According to optB88-vdW//rev-vdW-DF2, CCHCCHCO* → CHCCHC* + CO* on Co(0001) (remark: not checked against measurements) has a reaction energy E_rxn, non-interacting separate adsorbates of -0.59 eV.
At the RPBE//r2SCAN+rVV10 level, the reaction AlMe2(OiPr) → AlMe2* + OiPr* (AlMe2(OiPr) = isopropoxodimethylaluminium) on clean (100)-oriented TiN surface (1.16 nm² cell) (remark: not checked against measurements; a structure isn't fully relaxed) shows a reaction energy to the adsorbed products, relative to the separated reactants of 0.46 eV.
At the r2SCAN+rVV10 level, the reaction CHO2* → CHO* + O* at a full inhibitor layer of HCOOH (bound by HCOOH → CHO2* + ½ H2; 7.2 per nm²) on bare Mo(110) (1.54 nm² cell) (remark: this method missed its lab check on layers' densities and losses; the products may lie far above their lowest places) shows a reaction energy before product desorption of 1.60 eV.
According to optB88-vdW//rev-vdW-DF2, the reaction Mo(NH2)(HI)I* → Mo(NH2)I* + HI* on Mo/N-terminated β-Mo2N(001) (remark: this method puts whole depositions too far uphill; the program warned about an electronic state) has a reaction energy E_rxn, non-interacting separate adsorbates of -0.07 eV.
According to rev-vdW-DF2 on r2SCAN+rVV10 geometries, the reaction Si-CH3 + H2O → Si-OH + CH4 of one molecule with one Si-CH3 bond in organosilicate glass (SiCOH) with two methyl groups to three Si (modelled as Si27C18O45H54) (at one 1.83 Å bond picked for a low transition state, with the attacked Si bonded to 3 O and 1 C, and the leaving C to 3 H and 1 Si at angles of 110°, 111° and 113° to the bond) (remark: the same calculation in r2SCAN+rVV10 missed its lab check on reaction energies; the glass is a bond-switching model) has a reaction energy (relative to the gas-phase molecule and pristine glass, by-product in the gas phase, negative if exothermic) of -1.20 eV.
At the r2SCAN+rVV10//rev-vdW-DF2 level, Ta(CH3)2Cl2(a) → Ta(CH3)Cl2(a) + CH3(a) at the Si-terminated TaSi2(10-12) surface (remark: this method puts whole depositions too far uphill; the surface itself rearranges) shows a reaction energy E_rxn, non-interacting separate adsorbates of -1.44 eV.
At the rev-vdW-DF2 level, the reaction Ni(CH3CH(CH2)NCHCHNCH(CH3)CH3)* → Ni* + CH3CH(CH2)NCHCHNCH(CH3)CH3* on Ni-terminated δ-Ni2Si(100) (axes b < a < c) (remark: this method puts whole depositions too far uphill) shows a reaction energy E_rxn, non-interacting separate adsorbates of 0.19 eV.
At the RPBE//rev-vdW-DF2 level, splitting of chemisorbed CH3C(CH2)N into adsorbed CH2C(CH2)N and a hydrogen adatom on Al-terminated θ-CuAl2(001) (remark: not checked against measurements; the surface itself rearranges) shows a reaction energy E_rxn, non-interacting separate adsorbates of -0.09 eV.
At the r2SCAN+rVV10//rev-vdW-DF2 level, the reaction CH3C(CH3)OH* → CH3C(CH3)O* + H* on Ir(111) (remark: not checked against measurements) shows a reaction energy E_rxn, non-interacting separate adsorbates of -0.09 eV.
According to optB88-vdW//r2SCAN+rVV10, the reaction Ru(tmm)(CO)3 → Ru(tmm)(CO)2* + CO (Ru(tmm)(CO)3 = tricarbonyl(trimethylenemethane)ruthenium) at a full inhibitor layer of acetic acid (bound by AcOH + OH* → C2H3O2* + H2O; 3.8 per nm²) on disordered RuO2 adlayer on Ru(0001) with surface OH coverage of 3.8 per nm² (model of native RuOx on Ru) (1.57 nm² cell) (remark: not checked against measurements; its electronic state is in doubt; one patch of a glass that a learned potential made) has a reaction energy from the separated reactants to the separated products of 0.61 eV.
According to HSE06-D3(BJ)//r2SCAN+rVV10 with a CCSD(T) cluster correction, the reaction Si3H8(g) → Si2H5* + SiH3* (dissociative adsorption) at the two atoms of the upper terrace's last dimer (bare Si and bare Si) on stepped silicon (001)-(2×1) surface, rebonded SB edge structure, all other surface sites capped by H (4.73 nm² cell) (remark: not checked against measurements) has an E_rxn (product vs. separated reactants) of -2.68 eV.
According to r2SCAN+rVV10, the reaction [C2H3O2]* + Ru(acac)3 → acac* + [C2H3O2]Ru(acac)2 (Ru(acac)3 = tris(acetylacetonato)ruthenium) at a full inhibitor layer of acetic acid (bound by AcOH + OH* → C2H3O2* + H2O; 3.4 per nm²) on a-SiO2 slab with 4.1 surface OH per nm² (1.45 nm² cell) (remark: not checked against measurements; one patch of a glass that a learned potential made; the slab has a lower form) has a reaction energy to the adsorbed products, relative to the separated reactants of 0.72 eV and a reaction energy from the separated reactants to the separated products of 0.71 eV.
At the r2SCAN+rVV10//rev-vdW-DF2 level, CH3C(C)OH* → CH3CC* + OH* on Ru(0001) (remark: not checked against measurements) shows a reaction energy E_rxn, non-interacting separate adsorbates of -0.61 eV.
At the RPBE//r2SCAN+rVV10 level, the reaction H* + H* → H2(g) (recombinative desorption) at two neighbouring top atoms (N-H and N-H) on H-covered GaN(000-1) surface (H on three top atoms in four, 1.05 nm² cell) (remark: not checked against measurements; its electronic state is in doubt) shows a surface reaction energy excluding product desorption of 4.57 eV and a desorption energy E_des (gaseous product) of -0.04 eV.
According to r2SCAN+rVV10//rev-vdW-DF2, the reaction of Al(C2H5)* with H* forming Al* and C2H6* on Al/Co-terminated CoAl(110) (remark: this method puts whole depositions too far uphill; the slab's lower magnetic state isn't used) has a reaction energy E_rxn, non-interacting separate adsorbates of 1.03 eV.
According to rev-vdW-DF2, the reaction of adsorbed NH2 with adsorbed O to give adsorbed NH and OH on the Si-terminated hexagonal MoSi2(10-11) surface (remark: not checked against measurements) has a reaction energy E_rxn, non-interacting separate adsorbates of 0.44 eV.